Relaxed structures from a DFT study of Ti on In's site at the P core of the 30° Shockley partial in InP (F-43m)

They can include metastable forms and reference structures, such as a clean host or a free molecule. Learned potentials proposed many of the starting structures, and made any amorphous part.

The defect in the dipole's cell (In287P288Ti, charge +1, net moment 2 μB), relaxed in r2SCAN:
576
Lattice="22.3452 -20.4671 0.9988 21.172 20.4671 -0.9253 0 0 16.707" pbc="T T T"
P 13.007 9.785 -0.402
In 27.544 7.224 -0.251
P 27.514 9.778 -0.255
In 15.435 10.628 -0.275
In 29.908 10.646 -0.342
P 15.468 13.192 -0.254
In 17.964 3.834 -0.151
P 17.894 6.386 -0.224
P 25.142 6.374 -0.191
In 20.312 7.226 -0.188
P 20.286 9.782 -0.206
In 22.699 10.629 -0.202
P 22.704 13.186 -0.164
In 17.893 14.039 -0.176
In 25.111 14.039 -0.199
In 25.212 3.82 -0.128
P 17.967 16.599 -0.086
P 25.14 16.596 -0.117
In 20.393 17.467 -0.061
In 15.837 0.44 0.043
In 22.937 0.412 0.031
P 13.492 -0.474 0.144
In 27.995 -2.987 0.244
In 13.54 -3.028 0.292
P 30.528 -7.238 0.398
P 32.973 -3.751 0.379
In 11.17 -6.544 0.49
In 32.948 -6.337 0.49
P 11.211 -4.025 0.506
P 8.737 -7.281 0.618
In 6.358 -2.995 0.726
In 35.415 -2.948 0.841
P 6.495 -0.442 0.989
In 4.127 0.441 1.011
P 42.957 -0.44 1.093
In 40.564 0.427 1.151
P 4.408 2.985 1.246
P 35.631 -0.405 1.26
In 6.866 3.767 1.335
P 6.931 6.341 1.44
In 35.945 3.905 1.512
P 9.854 -0.576 1.6
P 35.972 6.449 1.554
In 9.358 7.19 1.623
P 11.882 2.919 1.727
P 33.536 3.138 1.707
In 31.143 7.292 1.703
P 31.131 9.836 1.73
In 11.794 10.66 1.668
P 14.242 6.377 1.766
P 28.761 6.39 1.832
P 16.653 9.784 1.824
In 26.31 10.628 1.841
In 14.295 3.819 1.85
In 28.815 3.834 1.897
P 21.524 6.375 1.907
In 16.667 7.225 1.854
In 23.934 7.223 1.898
P 23.904 9.779 1.884
In 19.074 10.63 1.88
P 19.094 13.19 1.916
P 26.306 13.183 1.875
In 21.509 14.043 1.933
P 31.291 -0.455 2.03
P 19.182 2.975 1.958
P 26.424 2.968 1.965
In 21.594 3.821 1.975
P 21.569 16.601 2.023
In 23.981 17.467 1.997
P 24.175 -0.445 2.118
In 12.178 0.397 2.138
In 19.342 0.426 2.138
In 26.571 0.415 2.084
In 21.943 -16.619 2.245
P 16.941 -0.427 2.186
P 19.532 -17.482 2.29
P 22.007 -14.062 2.333
In 24.424 -13.213 2.342
In 21.996 -6.393 2.341
P 21.928 -3.838 2.266
In 17.099 -2.98 2.299
In 24.341 -2.996 2.276
In 33.535 0.669 2.263
In 17.207 -13.184 2.393
P 24.446 -10.654 2.374
P 17.203 -10.633 2.424
In 19.613 -9.79 2.375
In 26.868 -9.814 2.42
P 26.858 -7.253 2.389
P 19.584 -7.236 2.358
In 14.751 -6.399 2.445
P 14.704 -3.843 2.405
P 29.235 -3.841 2.365
In 31.657 -2.973 2.411
In 29.279 -6.404 2.465
In 9.935 -3.048 2.477
P 31.727 -10.699 2.566
In 12.373 -9.81 2.564
P 12.355 -7.261 2.607
P 34.164 -7.228 2.604
In 7.535 -6.439 2.716
In 36.599 -6.41 2.824
P 7.554 -3.893 2.769
Ti 7.883 0.428 2.839
P 36.661 -3.846 2.91
In 39.11 -3.014 3.009
P 2.977 -0.442 3.097
P 39.373 -0.463 3.227
In 0.59 0.437 3.151
In 36.997 0.392 3.322
P 8.144 2.824 3.42
P 37.109 2.968 3.561
P 10.583 6.298 3.733
In 34.776 7.28 3.661
In 10.587 3.713 3.762
In 32.36 4.002 3.81
P 32.346 6.523 3.797
In 13.001 7.204 3.837
P 13.005 9.78 3.776
In 29.925 10.659 3.833
In 27.553 7.24 3.922
P 27.525 9.794 3.92
In 15.431 10.631 3.902
P 15.457 13.197 3.925
P 15.524 2.97 3.974
P 30.027 2.975 3.974
In 17.951 3.816 4.03
In 25.214 3.823 4.046
P 17.888 6.374 3.954
P 25.151 6.379 3.983
In 20.307 7.223 3.989
P 20.288 9.781 3.97
In 22.702 10.636 3.975
P 22.72 13.197 4.011
In 17.883 14.038 4.006
In 25.13 14.059 3.976
In 30.104 0.403 4.135
P 22.815 2.969 4.07
P 17.947 16.597 4.105
P 25.2 16.624 4.056
In 20.369 17.463 4.12
P 27.73 -0.457 4.211
P 20.582 -0.437 4.212
In 15.645 0.424 4.231
In 22.977 0.418 4.199
P 23.133 -17.474 4.333
In 25.557 -16.618 4.339
In 20.719 -2.989 4.349
In 18.333 -16.62 4.389
P 25.63 -14.061 4.434
In 20.802 -13.206 4.427
P 23.208 -7.244 4.438
In 18.378 -6.392 4.449
P 25.565 -3.851 4.384
P 18.317 -3.839 4.38
In 27.982 -3.002 4.428
P 13.202 -0.434 4.355
P 18.392 -14.06 4.469
In 28.057 -13.22 4.499
P 28.092 -10.656 4.519
P 20.814 -10.647 4.462
In 16.003 -9.793 4.523
In 23.229 -9.801 4.458
P 15.975 -7.243 4.516
In 25.628 -6.408 4.466
In 13.468 -2.983 4.471
P 13.602 -10.647 4.618
In 30.519 -9.807 4.633
P 30.531 -7.232 4.573
P 32.987 -3.746 4.554
In 11.109 -6.346 4.664
In 32.952 -6.335 4.665
P 11.047 -3.754 4.675
P 8.733 -7.256 4.796
In 6.441 -2.969 4.886
P 6.769 -0.393 4.93
In 35.45 -2.989 5.005
In 4.302 0.431 5.125
In 33.565 0.662 5.205
P 42.885 -0.444 5.283
P 35.811 -0.468 5.434
In 40.5 0.432 5.359
P 4.452 2.985 5.412
In 6.889 3.827 5.471
P 6.936 6.383 5.588
In 35.964 3.907 5.664
P 35.978 6.45 5.735
In 9.369 7.203 5.79
In 11.797 10.666 5.843
P 11.848 2.887 5.933
P 33.568 3.115 5.859
P 14.232 6.359 5.949
In 31.138 7.301 5.907
P 31.129 9.842 5.914
In 14.277 3.795 6.039
In 28.806 3.839 6.044
P 28.757 6.395 6.006
In 16.659 7.216 6.029
P 16.651 9.777 5.997
In 26.31 10.625 6.016
P 19.19 2.975 6.131
P 26.418 2.968 6.141
In 21.6 3.821 6.149
P 21.527 6.375 6.082
In 23.936 7.223 6.07
P 23.903 9.778 6.06
In 19.073 10.625 6.055
P 19.097 13.185 6.088
P 26.3 13.179 6.056
In 21.512 14.044 6.103
P 31.457 -0.396 6.202
P 21.577 16.603 6.187
In 23.987 17.481 6.152
P 16.961 -0.435 6.277
P 24.156 -0.447 6.312
In 19.357 0.424 6.27
In 26.544 0.415 6.291
In 21.929 -16.613 6.425
P 19.517 -17.479 6.469
P 22.002 -14.056 6.511
In 24.418 -13.201 6.519
P 24.447 -10.644 6.549
P 19.582 -7.235 6.542
In 21.994 -6.394 6.523
P 14.706 -3.854 6.529
P 21.926 -3.839 6.452
P 29.257 -3.822 6.539
In 17.098 -2.987 6.453
In 24.338 -2.998 6.458
In 17.212 -13.183 6.57
P 17.204 -10.632 6.608
In 19.613 -9.79 6.556
In 26.87 -9.805 6.599
P 26.866 -7.242 6.566
In 14.756 -6.408 6.602
In 29.289 -6.389 6.641
In 31.679 -2.931 6.581
In 12.097 0.399 6.557
P 31.731 -10.689 6.739
In 12.374 -9.815 6.699
P 12.356 -7.268 6.691
P 34.163 -7.224 6.782
In 7.524 -6.436 6.897
In 9.927 -3.096 6.908
In 36.597 -6.406 7.012
P 7.524 -3.885 6.982
P 36.647 -3.841 7.114
In 39.09 -2.995 7.197
P 3.012 -0.424 7.182
In 7.671 0.445 7.216
In 0.615 0.436 7.27
P 39.295 -0.438 7.44
In 36.908 0.468 7.57
P 8.093 2.961 7.581
P 9.925 -0.625 7.735
P 37.099 3.016 7.751
In 34.763 7.29 7.836
In 10.564 3.742 7.946
P 10.577 6.321 7.911
In 32.359 3.903 7.962
P 32.357 6.455 7.965
In 12.998 7.214 8.014
P 13.008 9.787 7.951
In 29.905 10.651 8.01
P 15.558 2.975 8.148
P 29.999 3.002 8.143
P 17.896 6.388 8.129
In 27.544 7.224 8.102
P 20.286 9.782 8.147
P 27.513 9.778 8.097
In 15.436 10.629 8.078
P 15.468 13.193 8.1
In 30.186 0.461 8.249
In 17.97 3.836 8.203
In 25.213 3.82 8.226
P 25.142 6.374 8.162
In 20.314 7.227 8.165
In 22.698 10.629 8.152
P 22.7 13.185 8.189
In 17.893 14.041 8.177
In 25.105 14.037 8.154
P 25.13 16.592 8.235
P 22.81 2.965 8.25
P 17.966 16.601 8.267
In 20.391 17.469 8.291
P 20.534 -0.433 8.395
P 27.798 -0.438 8.366
In 15.857 0.441 8.387
In 22.938 0.412 8.384
P 23.142 -17.475 8.497
In 25.565 -16.613 8.499
In 20.701 -2.985 8.526
P 13.519 -0.48 8.486
In 18.337 -16.612 8.574
P 18.394 -14.054 8.649
P 25.633 -14.057 8.6
In 20.804 -13.202 8.608
P 20.819 -10.645 8.64
In 23.234 -9.798 8.637
P 23.216 -7.241 8.615
In 18.363 -6.388 8.627
In 25.635 -6.399 8.642
P 18.294 -3.831 8.558
P 25.578 -3.841 8.559
In 13.547 -3.034 8.643
In 27.995 -2.987 8.598
In 28.062 -13.225 8.674
P 28.093 -10.659 8.695
In 15.987 -9.79 8.702
P 15.955 -7.235 8.696
P 32.974 -3.749 8.732
P 13.575 -10.624 8.795
In 30.519 -9.809 8.809
P 30.529 -7.233 8.75
In 11.175 -6.563 8.833
In 32.949 -6.335 8.842
P 11.224 -4.049 8.84
P 8.734 -7.274 8.967
In 6.346 -3.003 9.085
In 35.417 -2.947 9.194
P 6.391 -0.44 9.224
In 4.058 0.47 9.346
P 42.956 -0.438 9.443
In 40.562 0.427 9.504
P 35.634 -0.404 9.616
P 4.407 3.003 9.6
In 6.859 3.83 9.661
P 6.923 6.386 9.779
In 35.945 3.906 9.866
P 35.972 6.451 9.909
P 9.97 -0.635 9.98
In 9.361 7.203 9.974
In 11.797 10.666 10.021
P 11.893 2.922 10.074
P 33.537 3.138 10.06
P 14.246 6.382 10.12
In 31.142 7.293 10.056
P 31.13 9.836 10.081
In 14.304 3.825 10.201
P 28.761 6.39 10.185
In 16.67 7.228 10.207
P 16.655 9.787 10.177
P 23.904 9.779 10.238
In 19.075 10.632 10.234
In 26.311 10.628 10.193
P 26.306 13.183 10.227
P 19.184 2.975 10.312
P 26.424 2.968 10.319
In 21.596 3.821 10.328
In 28.814 3.834 10.251
P 21.525 6.376 10.261
In 23.935 7.223 10.251
P 19.093 13.191 10.269
In 21.508 14.044 10.286
In 23.978 17.468 10.35
P 31.292 -0.454 10.384
In 26.57 0.415 10.438
P 21.566 16.602 10.377
P 16.947 -0.427 10.538
P 24.174 -0.445 10.472
In 12.242 0.409 10.489
In 19.348 0.426 10.491
P 19.531 -17.482 10.642
In 21.941 -16.617 10.598
P 21.927 -3.838 10.62
In 24.341 -2.997 10.63
In 33.537 0.669 10.619
P 22.007 -14.06 10.687
In 17.207 -13.184 10.748
In 24.424 -13.21 10.696
P 24.446 -10.651 10.727
In 19.613 -9.79 10.729
P 19.583 -7.235 10.712
P 26.858 -7.25 10.743
In 21.995 -6.393 10.696
P 29.236 -3.84 10.719
In 17.102 -2.98 10.652
P 17.203 -10.632 10.778
In 26.868 -9.81 10.775
In 14.752 -6.402 10.798
In 29.28 -6.402 10.819
P 14.709 -3.847 10.757
In 9.961 -3.101 10.823
In 31.658 -2.972 10.765
P 31.728 -10.688 10.919
In 12.375 -9.815 10.916
P 12.357 -7.268 10.957
P 34.165 -7.224 10.957
In 7.532 -6.433 11.067
P 7.558 -3.882 11.124
In 36.601 -6.407 11.178
In 7.821 0.43 11.16
P 36.663 -3.844 11.264
In 39.112 -3.013 11.364
P 2.968 -0.439 11.451
In 0.581 0.436 11.508
P 39.378 -0.462 11.584
In 37.001 0.392 11.678
P 8.136 2.928 11.733
P 37.11 2.968 11.915
In 34.775 7.282 12.016
In 10.595 3.724 12.102
P 10.585 6.308 12.084
P 32.345 6.524 12.149
P 13.007 9.785 12.129
In 32.361 4.002 12.163
In 13.002 7.211 12.191
In 29.924 10.658 12.184
P 15.526 2.971 12.327
P 30.028 2.975 12.328
P 17.888 6.375 12.307
P 25.151 6.378 12.337
In 20.307 7.222 12.343
In 27.552 7.239 12.276
P 20.287 9.78 12.323
P 27.524 9.793 12.273
In 15.433 10.634 12.256
In 22.7 10.632 12.329
P 15.458 13.199 12.279
In 25.125 14.05 12.329
P 22.815 2.968 12.425
In 17.953 3.818 12.384
In 25.214 3.823 12.401
P 22.715 13.192 12.364
In 17.885 14.039 12.361
P 25.19 16.611 12.409
In 30.105 0.403 12.488
P 17.948 16.599 12.46
In 20.371 17.463 12.475
P 27.73 -0.457 12.564
P 20.58 -0.437 12.569
In 15.662 0.426 12.588
In 22.975 0.417 12.554
P 23.13 -17.475 12.685
In 18.334 -16.62 12.743
In 25.552 -16.612 12.694
P 25.565 -3.852 12.738
P 18.316 -3.838 12.735
In 20.718 -2.989 12.704
P 13.225 -0.437 12.71
P 18.393 -14.06 12.823
P 25.629 -14.056 12.789
In 20.803 -13.206 12.783
P 20.815 -10.647 12.816
In 23.23 -9.802 12.813
P 23.209 -7.244 12.792
In 18.377 -6.391 12.803
In 25.629 -6.409 12.823
In 13.476 -2.987 12.823
In 27.982 -3.002 12.782
In 28.055 -13.214 12.86
P 28.092 -10.651 12.875
In 16.002 -9.793 12.878
P 15.973 -7.243 12.872
P 30.532 -7.229 12.927
P 32.988 -3.745 12.908
P 13.6 -10.645 12.976
In 30.519 -9.804 12.988
In 11.114 -6.361 13.019
In 32.953 -6.333 13.019
P 11.06 -3.772 13.029
P 8.733 -7.257 13.146
In 6.432 -2.998 13.255
In 35.451 -2.989 13.359
P 6.724 -0.438 13.356
In 4.285 0.427 13.487
P 42.896 -0.444 13.649
In 33.566 0.662 13.558
In 40.508 0.43 13.718
P 35.813 -0.468 13.788
P 4.444 2.98 13.763
In 6.884 3.812 13.819
P 6.935 6.374 13.943
In 35.964 3.907 14.018
P 35.978 6.451 14.09
In 9.366 7.2 14.143
P 33.568 3.115 14.212
In 11.796 10.666 14.197
P 11.841 2.888 14.28
P 14.231 6.359 14.301
In 31.138 7.302 14.259
P 31.129 9.842 14.266
In 14.272 3.795 14.389
In 28.806 3.84 14.397
P 21.526 6.374 14.436
P 28.757 6.395 14.36
In 16.658 7.215 14.382
In 23.935 7.221 14.424
P 16.65 9.777 14.351
P 23.902 9.776 14.413
In 19.072 10.625 14.409
In 26.309 10.622 14.37
P 19.097 13.185 14.442
P 26.299 13.175 14.41
P 19.187 2.974 14.486
P 26.418 2.968 14.495
In 21.599 3.82 14.504
In 21.513 14.043 14.458
P 21.578 16.602 14.543
In 23.99 17.474 14.508
P 16.957 -0.434 14.643
P 31.458 -0.396 14.555
In 19.354 0.424 14.629
In 26.544 0.415 14.645
P 24.155 -0.447 14.667
P 19.518 -17.479 14.823
In 21.931 -16.616 14.781
P 21.925 -3.839 14.806
In 17.097 -2.986 14.81
In 24.338 -2.998 14.812
P 22.004 -14.058 14.866
In 17.212 -13.183 14.924
In 24.42 -13.203 14.877
P 24.448 -10.645 14.905
In 19.613 -9.79 14.91
P 19.581 -7.235 14.896
P 26.867 -7.247 14.922
In 21.994 -6.395 14.877
P 14.704 -3.852 14.888
P 29.257 -3.823 14.893
In 31.679 -2.931 14.935
In 12.096 0.399 14.895
P 17.203 -10.631 14.963
In 26.873 -9.811 14.96
In 14.755 -6.406 14.958
In 29.289 -6.39 14.996
P 31.73 -10.691 15.093
In 12.373 -9.811 15.057
P 12.354 -7.262 15.057
P 34.163 -7.224 15.136
In 7.527 -6.45 15.255
P 7.533 -3.904 15.341
In 9.932 -3.101 15.254
In 36.597 -6.406 15.366
P 36.648 -3.842 15.468
In 39.091 -2.996 15.552
P 3.035 -0.433 15.561
In 0.634 0.432 15.639
In 7.679 0.439 15.596
P 39.296 -0.439 15.796
In 36.91 0.468 15.924
P 8.088 2.959 15.936
P 9.933 -0.629 16.047
P 37.1 3.016 16.104
In 34.762 7.291 16.19
In 10.56 3.738 16.3
In 32.359 3.904 16.315
P 10.575 6.317 16.263
P 32.356 6.455 16.318
In 12.996 7.211 16.367
P 15.55 2.975 16.501
P 29.999 3.002 16.496
In 30.187 0.461 16.602
P 22.81 2.965 16.604
P 27.799 -0.438 16.72
P 20.533 -0.433 16.751
P 23.144 -17.478 16.852
In 18.338 -16.613 16.928
In 25.567 -16.622 16.855
P 18.293 -3.831 16.913
P 25.578 -3.842 16.913
In 20.7 -2.985 16.88
P 18.395 -14.055 17.002
P 25.636 -14.065 16.957
In 20.804 -13.203 16.961
In 28.071 -13.249 17.04
P 20.82 -10.646 16.993
In 23.234 -9.799 16.992
P 23.216 -7.242 16.968
In 18.363 -6.387 16.982
In 25.635 -6.4 16.996
P 28.096 -10.678 17.055
In 15.986 -9.789 17.056
P 15.954 -7.234 17.052
P 13.574 -10.623 17.151
In 30.518 -9.815 17.164
